Simulation summary

r²SCAN run on In2AlPAs2 (Pm), +2% uniaxial strain along [001] finished: lattice constant a = 7.180 Å, b = 4.148 Å, unit cell dimension c = 10.43 Å, density = 4.676 g cm⁻³, mean nearest-neighbor separation = 2.514 Å, minimum first-shell distance around Al = 2.386 Å
MACE-MPA-0 (machine-learned potential) run on LaY2O4 (Cmcm), +0.75% biaxial strain in the (001) plane finished: volume = 15.3 Å³ per atom
r²SCAN run on cubic antiperovskite Ca₃GeO (Pm-3m), +3% biaxial strain in the (001) plane, other dimensions held finished: mean nearest-neighbor separation = 2.591 Å, minimum first-shell distance around O = 2.358 Å, longest O–neighbour distance in the first coordination sphere = 2.428 Å
MACE-MPA-0 (machine-learned potential) run on RuPtCuAl (F-43m) finished: volume = 14.1 Å³ per atom
r²SCAN run on NaCuMnSe2 (Cm), -0.8% biaxial strain in the (001) plane finished: lattice constant a = 7.028 Å, b = 4.060 Å, unit cell dimension c = 7.193 Å, density = 4.846 g cm⁻³, mean nearest-neighbor separation = 2.572 Å, minimum first-shell distance around Cu = 2.469 Å
r2SCAN+D3(BJ)-ATM run on C6H11NO2 (P-1), +0.5% uniaxial strain along [010] (remark: doubtful: a label or description may not fit the structure that was computed) finished: harmonic average of the effective mass of holes over crystal directions = 4.301 m₀, uniaxial stress σ (positive in tension) = 0.183 GPa
DD-r2SCANH run on monoclinic silver(I) carbonate finished: theoretical energy gap = 2.54 eV [measured: band gap 2.5 eV (monoclinic)]
GGA-PBEsol run on HoY2O4I (P4/mmm) finished: maximum local spin moment = 3.831 μ_B
r²SCAN run on Mg4Zn3O7 (R3m) finished: density = 5.077 g cm⁻³, mean nearest-neighbor separation = 2.107 Å, lattice constant a = 2.993 Å, unit cell dimension c = 51.26 Å
SevenNet-l3i5 (machine-learned potential) run on Zr₃MnAl₃Si₂ (P-62m) finished: volume = 16.9 Å³ per atom
r²SCAN run on Pb₅Si₈C (R3m), on the lattice of Sn5Si8C finished: average DOS within approximately ±0.4 eV of the Fermi level = 0.262 states/eV per atom
r2SCAN+SOC run on NbWMn4 (P-3m1), +3% biaxial strain in the (0001) plane finished: theoretical energy gap = 0.00 eV
HSE run on CaCdOS (P6₃mc) finished: volume = 19.8 Å³ per atom
GFN1-xTB (tight binding) run on B₂PAs (Cm) finished: volume = 12.5 Å³ per atom
HSE run on BaCa₃Ge₄O₁₂ (Pm), -3.6% biaxial strain in the (100) plane finished: theoretical smallest direct gap = 3.459 eV
GGA-PBEsol run on LaPtSn₂Si (I4mm) finished: heat of formation = -0.74 eV atom⁻¹